Simulation summary

Formula & Case & Method & Remark & C_Q(¹¹⁵In) [MHz] \\
\hline
amorphous In-Zn-O with In:Zn = 2:1 & In atom (bonded to 5 O at 2.05 to 2.40 Å), defect-free, quenched sample 5 & LAK on r2SCAN geometries & such values missed their lab check, which had only other elements; a learned potential made the glass & 371 \\
amorphous In-Zn-O with In:Zn = 5:1 & In atom (bonded to 4 O; to 5 O without the defect; 3.26 Å from the defect) at interstitial H (charge -1; as a hydroxyl; nearest metals In at 2.7 Å, In at 2.7 Å, In at 2.9 Å, In at 3.3 Å and In at 3.3 Å) & LAK on r2SCAN geometries & such values missed their lab check, which had only other elements; a learned potential made the glass; metals trap two of the electrons, and in HSE06 such forms are almost never as stable as charge +1; includes a lasting rearrangement of the glass & -242 \\